DFT results

Compound & Space group & System & Theory & Remark & Result & measured \\
\hline
β-copper monochloride (112̄0) & - & 7.4-Å-thick slab & DFT (PBE) & doubtful: it includes the strain energy of another functional's geometry & surface energy 0.02 J/m2 & - \\
Ge2AsP & Cm & - & MACE-MPA-0+D3(BJ) (machine-learned potential) & - & bulk modulus 51 GPa & - \\
Ni2PAs & P-6m2 & - & DFT (PBEsol) & - & volume 13.0 Å³/atom & - \\
ordered ZnS₀.₆Se₀.₄ (112̄0) & No. 160 & 3.9-Å-thick slab & DFT (PBEsol) & - & mean distance to the nearest neighbour 2.276 Å; distance between the film's outermost nuclei 2.518 Å; shortest distance between two atoms 2.234 Å & - \\
Mg₂ZnO₃ (101̄0) & No. 164 & 5.2-Å-thick slab & DFT (PBEsol) & - & electron affinity 4.26 eV & - \\
Pb3Sn2S5 & C2/m & (010) surface, 4.2 Å film & DFT (PBE) & - & ionization potential 4.80 eV & - \\
InAl4P3As2 & Imm2 & (100) surface, 6.0 Å film & DFT (PBEsol) & - & surface energy 0.90 J/m2 & - \\
YVO4 & I41/amd & (110) surface, 5.0 Å film & WC & - & theoretical smallest direct gap 3.100 eV & bulk YVO4 (I41/amd): band gap = 3.7 eV (host lattice of activated phosphor) \\
InGaAl4N6 & Cm & - & DFT (PBE) & doubtful: it includes the strain energy of another functional's geometry & formation energy -1.08 eV/atom & - \\
ordered Hf₀.₅Zr₀.₅O₂ & No. 115 & F dopant on an O site (next to 2 Zr), 6.25% F doping & DFT (PBEsol) & doubtful & net spin moment of the cell 0.956 μB & - \\
LaBiFe₂O₆ & No. 146 & Co dopant on a Fe site (site 1 of 2), sublattice concentration 1/6 & DFT (PBE) & - & substitution energy 1.21 eV & - \\
ZrSSe & P63mc & - & DFT (PBE) & doubtful & density of states within about 0.2 eV of the Fermi level 0.174 states/eV per atom & - \\
ordered Cs₀.₅Na₀.₅F (112̄0) & No. 166 & 7.6-Å-thick slab & DFT (PBE) & - & mean distance to the nearest neighbour 2.393 Å; distance between the film's outermost nuclei 7.208 Å; shortest distance between two atoms 2.210 Å & - \\
TaNb₅N₆ & No. 25 & neutral Ta-on-Nb antisite (site 1 of 3), vs. pure elements, 24 atoms/cell & SevenNet-l3i5 (machine-learned potential) & - & formation energy -0.20 eV & - \\
CdZn₂In₂O₆ & No. 160 & neutral Zn-on-In antisite (5-fold site), 44-atom simulation cell & optB88-vdW & - & net spin moment of the cell 0.996 μB; largest spin moment on one atom 0.385 μB & - \\
Fe2Co2PdPtNi2 & R3m & - & MACE-MPA-0 (machine-learned potential) & - & volume 12.7 Å³/atom & - \\